Computed values

crystal & space group & functional & theoretical bandgap energy [eV] \\
\hline
Fe(OH)2Cl & P-421m, No. 113 & hybrid DFT (HSE06) & 3.59 \\